Compound, Space group, Functional, Remark, Magnetic moment [μB/atom], measured
orthorhombic Mg1 Ni1 Y1, Cmcm, r2SCAN meta-GGA, -, 0.0, -
monoclinic NaLuF4 (sodium lutetium tetrafluoride), P2_1/c, r2SCAN meta-GGA, -, 0.0, -
hexagonal Ag2 Sb1 Tl1, P-6m2, r2SCAN meta-GGA, -, 0.0, -
Tl-1201 (TlSr2CuO5), P4/mmm, r²SCAN+rVV10, -, 0.0, -
hexagonal TlBiS2 (thallium bismuth disulfide), P6_3/mmc, optB86b-vdW, -, 0.0, -
orthorhombic La1 Rh1, Pnma, DFT (PBEsol), -, 0.0, -
GeTe, P63mc, r2SCAN meta-GGA, -, 0.0, -
triclinic NbOCl3·H2O, P1, r2SCAN meta-GGA, -, 0.0, -
orthorhombic La1 Ni4 Si1, Cmmm, r2SCAN meta-GGA, -, 0.0, -
Ra3Ba2Ge3, I4cm, r2SCAN meta-GGA, the magnetic order is undecided, 0.0, -
NbO2F, P-6m2, r²SCAN+rVV10, -, 0.0, -
monoclinic Cl1 I1 Nb1 S2, Cm, r²SCAN+rVV10, -, 0.0, -
orthorhombic Cs1 I7 Sb2, Fmm2, r²SCAN+rVV10, -, 0.0, -
rhombohedral Br6 Ge2 Ra1, R3, r²SCAN+rVV10, -, 0.0, -
half-Heusler TiRhSb, -, r²SCAN+rVV10, -, 0.0, -
K2MoO2S2, C2/c, r²SCAN+rVV10, -, 0.0, -
cubic Ga1 Sr1, Pm-3m, r2SCAN meta-GGA, -, 0.0, -
rhombohedral Al1 Ga1 O3, R-3, r2SCAN meta-GGA, -, 0.0, -
LiCaAl3N4, I41/a, r2SCAN meta-GGA, -, 0.0, -
monoclinic Rb2Mo3O10 (dirubidium trimolybdate), C2/c, r2SCAN meta-GGA, -, 0.0, -
monoclinic O1 S2 Y2, P2_1/c, r2SCAN meta-GGA, -, 0.0, -
tetragonal Tc1 W4, I4/m, DFT (PBE), -, 0.0, -
cubic H1 O1 Th1, F-43m, r²SCAN+rVV10, the magnetic order is undecided, 0.2, -
triclinic Lu2 O9 Zr3, P-1, r2SCAN meta-GGA, -, 0.0, -
tetragonal Ga1 Nb5 Sb2, I4/mcm, r2SCAN meta-GGA, -, 0.0, -
cochromite (cobalt(II) chromite), -, r²SCAN+U, -, 0.4, "saturation moment per atom = 0.0257 μB (spinel, 0 K)"
orthorhombic Ag1 O6 Pt3, Cmmm, r2SCAN meta-GGA, the magnetic order is undecided, 0.1, -
tetragonal Hf1 Mo1 Ta1, I4mm, r2SCAN meta-GGA, -, 0.0, -
trigonal Cl6 Li2 Th1, P-31m, r²SCAN+rVV10, -, 0.0, -
orthorhombic Rh2 Sn1, Pnma, r2SCAN meta-GGA, the magnetic order is undecided, 0.1, -
orthorhombic Ag1 Pd2 Pt1, Cmmm, r2SCAN meta-GGA, -, 0.0, -
tetragonal Co1 Ni4 O5, I4/m, r²SCAN+U, -, 0.0, -